First-principles data

1. α-cristobalite SiO2(101) surface with 4.9 single silanol groups/nm², reaction O-Ti(OtBu)3* + H2O → O-Ti(OH)(OtBu)2* + tBuOH (co-reactant's ligand exchange; following O-H* + Ti(OtBu)4 → O-Ti(OtBu)3* + tBuOH; the grafted Ti is bonded to one O of the surface), 1.63 nm² surface cell: HSE06-D3(BJ)//r2SCAN+rVV10 with a ωB97M-V cluster correction (remark: not checked against measurements) reactant adsorption energy (negative if bound) -0.75 eV, reaction energy after byproduct desorption, relative to the separated reactants 0.28 eV, reaction energy from isolated reactants to adsorbed products (before desorption) -0.34 eV, ΔE for desorption of the volatile product 0.62 eV
2. (110)-oriented RuO2 with a clean surface, etch step CCl4(g) → CCl3 (on 1 Ru) + Cl (on 1 Ru), where the CCl3 is held only through its Cl, with no bond from its C to the surface (CCl4 breaking its C-Cl bond), surface unit cell of 1.18 nm²: RPBE//r2SCAN+rVV10 (remark: not checked against measurements; its electronic state is in doubt; r2SCAN+rVV10's magnetism here may be an artefact) adsorption energy before reaction (negative if bound) 0.25 eV
3. hydroxylated β-Ga2O3(010) with 5.8 terminal and 5.8 bridging OH/nm², reaction O-Ga(NMe2)2* + H2O → O-Ga(NMe2)(OH)* + HNMe2 (co-reactant's ligand exchange; following O-H* + Ga(NMe2)3 → O-Ga(NMe2)2* + HNMe2; the grafted Ga is bonded to one O and one OH of the surface), surface cell area 1.37 nm²: ωB97M-V//r2SCAN+rVV10 (remark: not checked against measurements) adsorption energy before reaction (negative if bound) -0.89 eV, reaction energy from separated reactants to separated products, best site found -0.59 eV, reaction energy from separated reactants to adsorbed products, before desorption -0.82 eV
4. otherwise H-saturated 3C-SiC(001)-2×1 slab, reaction SiHCl3(g) → SiHCl2* + Cl* (dissociative adsorption) at the two atoms of one dimer (bare Si and bare Si), surface cell area 1.52 nm²: rev-vdW-DF2//r2SCAN+rVV10 (remark: not checked against measurements) adsorption energy before reaction (negative if bound) -0.47 eV, reaction energy from separated reactants to product -2.68 eV
5. hydroxylated α-Al2O3(0001), with 15.3 bridging OH per nm², reaction O-H* + Sn(iPr)(NMe2)3 → O-Sn(iPr)(NMe2)2* + HNMe2 (first ligand exchange), 1.37 nm² cell: RPBE//r2SCAN+rVV10 (remark: not checked against measurements) reactant adsorption energy (negative if bound) 0.66 eV, reaction energy after byproduct desorption, relative to the separated reactants 0.39 eV, overall reaction energy at the most favourable site found (isolated reactants → isolated products) 0.21 eV, reaction energy from isolated reactants to adsorbed products (before desorption) 1.85 eV
6. Ge(111) covered by 1 ML H (one per top Ge atom), etch step (*Ge)GeI3 + I(g) → *Ge• + GeI4(g) (I• breaking the last Ge-Ge back bond), surface unit cell of 1.25 nm²: r2SCAN+rVV10 (remark: not checked against measurements; without the halogen atom's spin-orbit coupling) adsorption energy before reaction (negative if bound) -0.57 eV, overall reaction energy at the most favorable site found, separated reactants to separated products -0.04 eV
7. otherwise H-covered Si(001)-2×1, reaction Si4H10(g) → Si2H5* + Si2H5* (dissociative adsorption) at neighbouring atoms of two dimers in one row (bare Si and bare Si), 2.36 nm² cell: rev-vdW-DF2//r2SCAN+rVV10 (remark: not checked against measurements) adsorption energy before reaction (negative if bound) -0.88 eV, reaction energy from separated reactants to product -2.78 eV
8. Ge(001)-(2×1)-H surface, reaction AsH3(g) + H* → AsH2* + H2(g) (exchange with a surface group; the two bonds swap partners) at a surface Sn atom next to Ge, surface cell area 2.56 nm²: r2SCAN+rVV10 (remark: not checked against measurements) adsorption energy before reaction (negative if bound) -0.20 eV, net reaction energy including product desorption, from separated reactants to separated products -0.67 eV, reaction energy from separated reactants to adsorbed products, before desorption -0.71 eV, energy cost of desorbing the gaseous product from the surface 0.04 eV
9. hydroxylated MgO(111), with 13.1 bridging OH per nm², reaction O-Mg(C5H5)* + O3 → O-Mg(C5H5O3)* (oxidant's insertion; following O-H* + MgCp2 → O-Mg(C5H5)* + CpH; the grafted Mg is bonded to one O and two OH of the surface), 0.91 nm² cell: RPBE//r2SCAN+rVV10 (remark: not checked against measurements; an electron probably moves on adsorption; its electronic state is in doubt; the surface has already gained unpaired spins) adsorption energy before reaction (negative if bound) -0.25 eV
10. a-HfF4, ligand transfer F* + Zn(CH3)2 → CH3* + ZnF(CH3), which hands CH3 to a top Hf atom (originally bonded to 6 F), surface unit cell of 1.39 nm²: RPBE//r2SCAN+rVV10 (remark: not checked against measurements; one site of one small amorphous model) adsorption energy before reaction (negative if bound) 0.52 eV, reaction energy ΔE = E(separated products) − E(separated reactants) 1.08 eV, reaction energy from the separated reactants to the adsorbed products, before desorption 0.50 eV, desorption energy of the gaseous reaction product 0.58 eV
11. clean (100) surface of Cu, reaction H2 → H* + H* (dissociative adsorption), surface cell area 1.01 nm²: r2SCAN+rVV10 (remark: not checked against measurements) adsorption energy before reaction (negative if bound) -0.08 eV, reaction energy from separated reactants to product -0.64 eV
12. clean (111)A surface of GaAs with 2×2 reconstruction, reaction AsH2C(CH3)3(g) → AsHC(CH3)3* + H* (dissociative adsorption; AsHC(CH3)3 goes to the Ga atom and H to the As atom) at two bonded surface atoms (bare Ga and bare As), surface cell area 1.66 nm²: HSE06-D3(BJ)//r2SCAN+rVV10 (remark: not checked against measurements) adsorption energy before reaction (negative if bound) -0.96 eV, reaction energy from separated reactants to product -0.79 eV
13. clean InN(10-10), reaction GaCl3(g) → GaCl2* + Cl* (dissociative adsorption; GaCl2 goes to the N atom and Cl to the In atom) at two bonded surface atoms (bare In and bare N), 1.61 nm² cell: RPBE//r2SCAN+rVV10 (remark: not checked against measurements) adsorption energy before reaction (negative if bound) -2.13 eV, energy of reaction from isolated reactants to product, at the best site identified 0.36 eV
14. fluorinated m-ZrO2(-111), F areal density 18.0 × 10¹⁴ cm⁻², ligand transfer F* + BBr3 → Br* + BFBr2, which hands Br to a top Zr atom (originally bonded to 5 F and 3 O), surface unit cell of 1.33 nm²: RPBE//r2SCAN+rVV10 (remark: not checked against measurements; the starting site has a lower form; the surface is metastable, as it has a lower form) adsorption energy before reaction (negative if bound) 0.38 eV, reaction energy ΔE = E(separated products) − E(separated reactants) -0.01 eV, reaction energy from the separated reactants to the adsorbed products, before desorption 1.60 eV
15. amorphous Si3N4 with 4.3 NH2 and 4.3 NH per nm², etch step (*N)3Si(NH2) + HCl(g) → (*N)2SiCl(NH2) + *NH (HCl breaking the Si-N back bond), initial d(Si–N) = 1.73, 1.73, 1.79, 1.79 Å at one Si site, 1.16 nm² supercell: HSE06-D3(BJ)//r2SCAN+rVV10 (remark: not checked against measurements; a proton is already shared or passed in the adsorbed state; one patch of a glass that a learned potential made; one site of one small amorphous model; the surface is metastable, as it has a lower form) adsorption energy before reaction (negative if bound) -1.41 eV
16. pristine AlN(10-10), reaction AsH3(g) → AsH2* + H* (dissociative adsorption; AsH2 goes to the Al atom and H to the N atom) at two bonded surface atoms (bare Al and bare N), 1.23 nm² surface cell: rev-vdW-DF2//r2SCAN+rVV10 (remark: not checked against measurements) reactant adsorption energy (negative if bound) -0.87 eV, reaction energy ΔE (separated reactants → product) -2.06 eV